DFT results

formula & system & theory & remark & quadrupole coupling C_Q of ⁷¹Ga [MHz] \\
\hline
amorphous In-Ga oxide (In:Ga = 3:1) & Ga atom (bonded to 4 O at 1.81 to 1.93 Å), defect-free, quenched sample 5 & r2SCAN with semicore states & such values missed their lab check; a learned potential made the glass; the sign means little, as η is near 1 & 19.0 \\